Computed values

MS-PBEl gives the (100) surface of ScTiN (Pnma) (8.0 Å film) (remark: doubtful: the cells may differ in a second way, such as a distortion that only some of them made, so their differences needn't come from the stated change) an electron work function of 3.08 eV.
r²SCAN gives the (0001) surface of V3Ru2Fe2 (R-3m) (11.8 Å film) (remark: doubtful) an electron work function of 4.25 eV.
GGA-PBEsol predicts that the (010) facet of orthorhombic Sc2Pt4AlGe (Amm2, orthorhombic) (3.5 Å slab) (remark: doubtful) has an electron work function of 3.40 eV.
optB86b-vdW gives the (11-20) facet of rhombohedral Ta2RuNiSi2 (R3m, rhombohedral) (10.2 Å slab) an electron work function of 4.52 eV.